| formula | space group | system | method | remark | result |
|---|---|---|---|---|---|
| CdGaPS | R3m, #160 | - | r2SCAN+rVV10 | - | theoretical EP at the smallest direct gap 8.26 eV |
| wurtzstannite Cu2ZnGeS4 | - | - | r2SCAN meta-GGA | - | theoretical EP at the smallest direct gap 0.87 eV |
| CsAs2Te4 | P1, #1 | - | r2SCAN+rVV10 | - | theoretical EP at the smallest direct gap 0.51 eV |
| NbRuSb half-Heusler | - | gap: G0W0, wavelength: 589, thickness: 50 | r2SCAN meta-GGA | - | theoretical EP at the smallest direct gap 1.79 eV |
| β-MgMoO4 | - | gap: G0W0, wavelength: 589, thickness: 500 | r2SCAN meta-GGA | - | theoretical EP at the smallest direct gap 0.00 eV |
| chalcopyrite AgAlS2 | - | - | r2SCAN meta-GGA | - | theoretical EP at the smallest direct gap 1.85 eV |
| Te2Se | P63mc | - | r2SCAN meta-GGA | - | theoretical EP at the smallest direct gap 1.90 eV |
| Zn2PN3 | Cmc21, #36 | gap: HSE06, wavelength: 589, thickness: 500 | r2SCAN meta-GGA | - | theoretical EP at the smallest direct gap 2.26 eV |
| LiGeSbSe3 | P3m1, #156 | gap: HSE06, wavelength: 1550, thickness: 500 | r2SCAN+rVV10 | - | theoretical EP at the smallest direct gap 0.48 eV |
| baddeleyite-type TaON | - | - | r2SCAN+rVV10 | - | theoretical EP at the smallest direct gap 0.45 eV |
| calcium zinc oxide (Ca3ZnO4) | P4/mmm, #123 | - | r2SCAN+rVV10 | - | theoretical EP at the smallest direct gap 4.78 eV |
| copper cadmium aluminum telluride (CuCdAlTe3) | Cm, #8 | - | r2SCAN meta-GGA | - | theoretical EP at the smallest direct gap 1.62 eV |
| monoclinic HfO2 | P21/c | gap: HSE06, wavelength: 589, thickness: 500 | r2SCAN meta-GGA | - | theoretical EP at the smallest direct gap 0.54 eV |
| TbCrTeO6 | P-31c, #163 | gap: HSE06, wavelength: 193, thickness: 500 | r2SCAN+U | 4f levels left out | theoretical EP at the smallest direct gap 0.01 eV |
| orthorhombic CaHfO3 | Pnma, #62 | - | r2SCAN meta-GGA | - | theoretical EP at the smallest direct gap 0.59 eV |
| K2Cu3Ge5O14 | P-1, #2 | - | r2SCAN+U | - | theoretical EP at the smallest direct gap 0.05 eV; theoretical optical absorption edge minus bandgap 0.09 eV; birefringence value (Δn) at λ = 589 nm 0.193; refractive index at 589 nm 1.93 |
| ordered Cd0.5Zn0.5Sb | P212121, #19 | - | r2SCAN meta-GGA | - | theoretical EP at the smallest direct gap 2.19 eV |
| Ca3(BO3)2 | R-3c | gap: HSE06, wavelength: 589, thickness: 500 | r2SCAN meta-GGA | - | theoretical EP at the smallest direct gap 0.00 eV |
| barium lanthanum selenide (Ba2La2Se5) | Cmce, #64 | - | r2SCAN meta-GGA | - | theoretical EP at the smallest direct gap 0.21 eV |
| Ba2WO5 | Pnma | gap: HSE06, wavelength: 589, thickness: 500 | r2SCAN meta-GGA | - | theoretical EP at the smallest direct gap 0.27 eV |
| ZnGaPS | R3m | - | r2SCAN meta-GGA | - | theoretical EP at the smallest direct gap 2.81 eV |
| K3GaF6 | Fm-3m | - | r2SCAN meta-GGA | - | theoretical EP at the smallest direct gap 0.00 eV |
| CdGeO3 ilmenite | - | - | r2SCAN meta-GGA | - | theoretical EP at the smallest direct gap 1.38 eV |
| Cu3Co3Te2O12 | R-3 | - | r2SCAN+U | - | theoretical EP at the smallest direct gap 0.00 eV; theoretical optical absorption edge minus bandgap 0.23 eV; birefringence value (Δn) at λ = 589 nm 0.182; refractive index at 589 nm 2.38 |